Q: What does PBEsol on r2SCAN+rVV10 geometries give for anatase TiO2 with 2 Ga for Ti and 1 O vacancy in 8 formula units (lowest arrangement found, stress-free, space group C2/m, the ideal anatase cell's axes a ≤ b) (remark: not checked against measurements; the anatase cell is probably only metastable)?
A: The site-averaged aa component of the Ga Born effective charge tensor is 3.70 e, the average Ga Born charge Z* parallel to b is 2.82 e, the mean gallium Born dynamical charge along c is 4.03 e, the site-averaged aa component of the Ti Born effective charge tensor is 5.89 e, the average Ti Born charge Z* parallel to b is 5.30 e and the mean titanium Born dynamical charge along c is 5.05 e.